Computed values

Task: estimate the PET-OMat-S (machine-learned potential) result for Ta4SeS11 in Pm (remark: doubtful: it includes the strain energy of another functional's geometry).
Answer: formation energy referenced to the P21/m phases of TaSe3 and TaS3 -12.34 meV atom⁻¹